First-principles data

freestanding Hf$_{0.5}$Zr$_{0.5}$O$_2$ membrane with (100) faces and 6 cation layers, derived from the antipolar orthorhombic Pbca polymorph, indices based on a 10.0 × 5.2 × 5.1 Å unit cell, alternating Hf/Zr layers, 1 extra O (peroxo) per 27 Å² on each side; r2SCAN on r2SCAN+rVV10 geometries (remark: not checked against measurements; the bare film is only metastable); energy to add oxygen from O$_2$ to the adsorbate-free film as peroxide, per added atom (negative if downhill) 0.086 eV